Compound  Space group  Functional  Mean interatomic distance between beryllium and its 12 nearest neighbouring atoms [Å]  Mean interatomic distance between zinc and its 12 nearest neighbouring atoms [Å]
Be2Zn  C2/c  PBEsol  2.412  2.421